Calculated properties

According to PBE, MoWO6 [Fm-3m] (1 + 1 superlattice) has a volume of 14 Å³/atom.
According to MACE-MPA-0 (machine-learned potential), Ca4AsPO [#107] ((3,3) superlattice) has a volume of 23 Å³/atom.